Computed values

orthorhombic Ca$_2$MgPAs (Cmc2$_1$, No. 36), neutral P vacancy (V$_\text{P}$), 30-atom cell, from the pure elements
functional: GGA-PBEsol
energy of formation: 3.46 eV

hexagonal Ti$_{10}$Ga$_3$As$_3$ (titanium gallium arsenide) (P$\bar{6}$2m, No. 189), neutral Ga antisite on the Ti site (Ga$_\text{Ti}$) (next to 3 As, 3 Ga and 2 Ti), 48-atom cell, from the pure elements
functional: r²SCAN+SOC
remark: doubtful: it includes the strain energy of another functional's geometry
energy of formation: 1.74 eV

Cu3In2 (P-3m1), neutral Cu vacancy (11-fold site), 45-atom cell, Cu-rich
functional: r²SCAN
energy of formation: 0.29 eV

trigonal Pt$_3$NiAl$_5$ intermetallic (P3m1, No. 156), neutral interstitial Ni (Ni$_\text{i}$), 36-atom cell, from the pure elements
functional: HSE
remark: doubtful: it includes the strain energy of another functional's geometry
energy of formation: -1.32 eV

orthorhombic Ba$_3$Sr$_2$Ca intermetallic (Cmmm, No. 65), neutral Ba antisite on the Sr site (Ba$_\text{Sr}$), 24-atom cell, from the pure elements
functional: rMS-RPBEl
remark: doubtful: it includes the strain energy of another functional's geometry
energy of formation: 0.00 eV

cubic MgY$_2$Ag intermetallic (Fm$\bar{3}$m, No. 225), neutral Ag vacancy (V$_\text{Ag}$), 32-atom cell, from the pure elements
functional: r²SCAN
energy of formation: 1.97 eV

rhombohedral Sn$_2$Se$_3$ (tin selenide) (R$\bar{3}$m, No. 166), neutral interstitial Sn (Sn$_\text{i}$), 35-atom cell, Sn-rich
functional: r²SCAN+D3(BJ)
energy of formation: 1.08 eV

tetragonal In$_2$GaAl$_2$N$_5$ (indium gallium aluminum nitride) (I$\bar{4}$m2, No. 119), neutral N vacancy (V$_\text{N}$) (next to 2 Al and 2 In), 50-atom cell, from the pure elements
functional: r²SCAN
energy of formation: 3.36 eV